Simulation summary

compound & space group & theory & result \\
\hline
BaMgIn & C2/m, no. 12 & DFT (r2SCAN) & mean atoms-in-molecules (AIM) basin volume for Ba 32.3 Å³; mean atoms-in-molecules (AIM) basin volume for Mg 20.6 Å³; mean atoms-in-molecules (AIM) basin volume for In 48.7 Å³ \\
Pd$_{2}$CuSi$_{4}$ & R$\bar{3}$m, no. 166 & DFT (r2SCAN) & mean atoms-in-molecules (AIM) basin volume for Pd 18.0 Å³; mean atoms-in-molecules (AIM) basin volume for Cu 12.5 Å³; mean atoms-in-molecules (AIM) basin volume for Si 14.4 Å³ \\
MnTa$_{2}$F$_{12}$ & P$\bar{1}$, no. 2 & r²SCAN+U+rVV10 & mean atoms-in-molecules (AIM) basin volume for Mn 9.9 Å³; mean atoms-in-molecules (AIM) basin volume for Ta 8.7 Å³; mean atoms-in-molecules (AIM) basin volume for F 14.7 Å³ \\
MgInGa$_{14}$ & Amm2, no. 38 & DFT (r2SCAN) & mean atoms-in-molecules (AIM) basin volume for Mg 7.3 Å³; mean atoms-in-molecules (AIM) basin volume for In 22.5 Å³; mean atoms-in-molecules (AIM) basin volume for Ga 19.4 Å³ \\
Y2Cr3O12 & P-1 & DFT (r2SCAN) & mean atoms-in-molecules (AIM) basin volume for Y 12.3 Å³; mean atoms-in-molecules (AIM) basin volume for Cr 6.7 Å³; mean atoms-in-molecules (AIM) basin volume for O 14.1 Å³ \\
KLuGeSe$_{3}$ & P2$_{1}$/m, no. 11 & r²SCAN+rVV10 & mean atoms-in-molecules (AIM) basin volume for K 21.6 Å³; mean atoms-in-molecules (AIM) basin volume for Lu 14.3 Å³; mean atoms-in-molecules (AIM) basin volume for Ge 19.0 Å³; mean atoms-in-molecules (AIM) basin volume for Se 36.3 Å³ \\
LiGeSbF6 & P3 & r²SCAN+rVV10 & mean atoms-in-molecules (AIM) basin volume for Li 3.0 Å³; mean atoms-in-molecules (AIM) basin volume for Ge 17.1 Å³; mean atoms-in-molecules (AIM) basin volume for Sb 17.9 Å³; mean atoms-in-molecules (AIM) basin volume for F 14.2 Å³ \\
AuSn2 & Pnnm & DFT (r2SCAN) & mean atoms-in-molecules (AIM) basin volume for Au 26.0 Å³; mean atoms-in-molecules (AIM) basin volume for Sn 24.9 Å³ \\